Calculations on monoclinic YCO [C2/m] with DFT-PBEsol yield an avg. NN distance at the Y site (4 neighbors) of 2.244 Å.
Calculations on hexagonal CuHfGe [P63/mmc] with DFT-r2SCAN yield a theoretical band gap of 0.00 eV.